{"compound": "AgPdLu2", "space_group": "P4/mmm, no. 123", "method": "WC", "DOS near E_F (about ±0.2 eV) [states/eV per atom]": 0.662, "average v_F [10⁵ m/s]": 5.824}
{"compound": "SnCuScMg", "space_group": "F-43m, no. 216", "system": "on the lattice of MgScPdSn", "method": "HSE06 hybrid DFT", "remark": "without LO-TO splitting", "highest Γ-point phonon frequency [cm⁻¹]": 222}
{"compound": "SnSi2Ge3", "space_group": "Imm2, no. 44", "method": "DFT-LDA", "remark": "doubtful: it includes the strain energy of another functional's geometry", "heat of formation [eV per atom]": 0.04}
{"compound": "NiLaSr2", "space_group": "P4mm, no. 99", "method": "PET-OMat-S (machine-learned potential)", "heat of formation [eV per atom]": -0.02}
{"compound": "HfO2", "space_group": "Pca21", "system": "at 5 GPa", "method": "DSH", "computed direct gap E_g,dir [eV]": 7.218, "lab value": "HfO2 (phase not stated) at ambient pressure: smallest direct gap = 5.9 eV"}
{"compound": "Fe2O5", "space_group": "C2/m, no. 12", "system": "on the lattice of Ru2O5", "method": "DFT-LDA", "DOS near E_F (about ±0.2 eV) [states/eV per atom]": 0.902, "spin polarization around the Fermi energy [%]": 27.78, "max. atomic spin moment m_s [μ_B]": 1.678}
{"compound": "Al4PtCuIr2", "space_group": "C222, no. 21", "method": "vdW-DF3-opt1", "volume [Å³/atom]": 13.8}
{"compound": "HgZn3Mg2O6", "space_group": "C2, no. 5", "method": "BEEF-vdW", "m_e* [m_e]": 0.18}
{"compound": "MgCdHgZnSe4", "space_group": "Pm", "method": "r2SCAN meta-GGA", "computed band gap [eV]": 1.12}
{"compound": "GaPd8", "space_group": "I4/mmm, no. 139", "method": "r²SCAN+rVV10", "DOS near E_F (about ±0.2 eV) [states/eV per atom]": 1.044}
{"compound": "ordered MgMnSi0.75Ge0.25", "space_group": "I4mm, no. 107", "method": "DFT (PBEsol)", "remark": "not the ground state", "DOS near E_F (about ±0.4 eV) [states/eV per atom]": 0.547, "spin polarization around the Fermi energy [%]": -9.41, "max. atomic spin moment m_s [μ_B]": 1.802}
{"compound": "MoNb2W3", "space_group": "P4/mmm", "method": "HISS", "lowest zone-center optical phonon frequency (negative if imaginary) [cm⁻¹]": 90.35}
{"compound": "Pd2PtHf", "space_group": "P4/mmm, no. 123", "method": "BEEF-vdW", "heat of formation [eV per atom]": -0.92}
{"compound": "Cu3Fe3Sb2As", "space_group": "P-6, no. 174", "method": "PET-OMat-S (machine-learned potential)", "remark": "not the ground state", "heat of formation [eV per atom]": 0.27}
{"compound": "V2NiPd5", "space_group": "I4/mmm", "method": "r²SCAN+rVV10", "remark": "doubtful", "net magnetic moment μ [μB per atom]": 0.32}
{"compound": "ordered Hg0.4Zn0.6S0.2Se0.8", "space_group": "R3m, no. 160", "system": "+2.4% biaxial strain in the (11-20) plane", "method": "HSE06 hybrid DFT", "computed band gap [eV]": 0.60}